L10 MnRh
functional: HSE12
remark: without LO-TO splitting
highest zone-center phonon: 221 cm-1

C1 N1 Ti1 V1 (R3m), under an applied pressure of 7.5 GPa
functional: r²SCAN
remark: without LO-TO splitting
highest zone-center phonon: 738 cm-1

Al1 La1 Zn1 (Imm2), +2% (001) biaxial strain
functional: HSE
volume: 23.9 Å³/atom

Bi1 F6 N1 O2 (Cmmm)
functional: rVV10
remark: doubtful
hole mass (harmonic mean over directions): 3.916 m_e

Au1 Cu2 In1 Sn8 (I4/mmm)
functional: N12
volume: 24.6 Å³/atom

Ag1 Mg4 Rh1 (P4/mmm), under an applied pressure of 1.5 GPa
functional: HSE
lowest optical phonon at the zone centre (negative if imaginary): 68.07 cm⁻¹

hexagonal WSi₂, -1% (10-10) biaxial strain
functional: r²SCAN
lowest optical phonon at the zone centre (negative if imaginary): 163.6 cm⁻¹

As1 Ga1 In4 Sb4 (Imm2)
functional: BEEF-vdW
lowest optical phonon at the zone centre (negative if imaginary): 30.01 cm⁻¹

Sr2TiAlO6 (Fm-3m)
functional: DFT-LDA
formation energy: -3.32 eV/atom

ZnSnCl6 (R-3)
functional: r²SCAN
remark: doubtful
hole mass (harmonic mean over directions): 1.121 m_e

Zn5Se4Te (I-4m2), +1% biaxial strain in the (100) plane
functional: GGA-PBEsol
energy relative to the unstrained cell: 1.665 meV/atom
mean in-plane stress, positive in tension: 1.133 GPa

Ba1 In3 Pt1 (I4mm)
functional: HSE
formation energy: -0.66 eV/atom